First-principles data

Compound & Space group & System & Method & Remark & ΔE$_{B}$(As 3d) relative to the perfect crystal [eV] & Initial-state term of ΔE$_{B}$(As 3d) (defective minus perfect crystal) [eV] & Core-hole screening component of the arsenic 3d XPS chemical shift vs. the defect-free crystal [eV] \\
\hline
zinc-blende GaAs & F-43m & Cu on Ga's site next to Te on As's site, charge -1, atom: As with 1 Cu at 2.34 Å and 3 Ga at 2.42 Å, 2.3 Å from the defect & r2SCAN ΔSCF & such values missed their lab check; one k-point can split like atoms by about 0.3 eV & -0.69 & -0.71 & 0.02 \\